At the GGA-PBEsol level, a substitutional Zn impurity at the Pd site in NdPd2Si2 (space group I4/mmm) (under +1.6% of biaxial strain in the (001) plane, 25% Zn) shows a N(E) within ~0.4 eV of E$_{F}$ of 1.474 states/eV per atom, a degree of spin polarisation around E$_{F}$ of 70.57 %, a net μ$_{spin}$ per cell of 6.704 μB and a largest atomic spin magnetic moment of 3.007 μB.
At the SCAN level, PtCo2Ni (space group P3m1) shows a N(E) within ~0.4 eV of E$_{F}$ of 0.755 states/eV per atom, a degree of spin polarisation around E$_{F}$ of -61.04 % and a largest atomic spin magnetic moment of 1.981 μB.
At the WC level, a neutral V$_{Si}$ center (next to 4 Hf and 4 Si) in ZrSi2-type HfSi$_{2}$ (calculated in a cell of 30 atoms) shows a N(E) within ~0.4 eV of E$_{F}$ of 0.251 states/eV per atom.
At the GFN1-xTB (tight binding) level, sudovikovite (PtSe$_{2}$) (+2.4% biaxial strain in the (0001) plane) (remark: doubtful: it relaxed to a cell whose proportions differ from the given one's by over 8%) shows a N(E) within ~0.4 eV of E$_{F}$ of 0.431 states/eV per atom.
At the GGA-PBE level, In substituting for Sn in AgCu2Sn (space group Pmn21) (1 in 8) shows a N(E) within ~0.4 eV of E$_{F}$ of 0.265 states/eV per atom.
At the GGA-PBEsol level, a neutral V$_{Cd}$ center in hexagonal Ti$_{4}$CdAlC$_{2}$ (titanium cadmium aluminum carbide) (space group No. 187) (calculated in a cell of 32 atoms) shows a N(E) within ~0.4 eV of E$_{F}$ of 0.560 states/eV per atom.
At the r²SCAN level, a Ni$_{Fe}$ center in alpha-Fe (1 of 32 replaced) shows a N(E) within ~0.4 eV of E$_{F}$ of 0.639 states/eV per atom, a degree of spin polarisation around E$_{F}$ of -36.58 %, a net μ$_{spin}$ per cell of 80.01 μB and a largest atomic spin magnetic moment of 2.737 μB.
At the PBE+D3(BJ) level, monoclinic ZrSnS$_{2}$Se$_{2}$ (space group No. 10) (remark: doubtful) shows a N(E) within ~0.4 eV of E$_{F}$ of 0.175 states/eV per atom.
According to vdW-DF-C09, Hf2Ga (space group I4/mcm) has a N(E) within ~0.4 eV of E$_{F}$ of 0.928 states/eV per atom.
At the DFT-LDA level, A15 Mo$_{3}$Ga (space group No. 223) shows a N(E) within ~0.4 eV of E$_{F}$ of 0.439 states/eV per atom.
At the GGA-PBEsol level, trigonal ordered Sn$_{0.75}$Si$_{0.25}$ (space group No. 156) shows a N(E) within ~0.4 eV of E$_{F}$ of 0.151 states/eV per atom.
According to r²SCAN, orthorhombic NbMoGe$_{4}$ (niobium molybdenum germanide) (space group No. 26) has a N(E) within ~0.4 eV of E$_{F}$ of 0.354 states/eV per atom.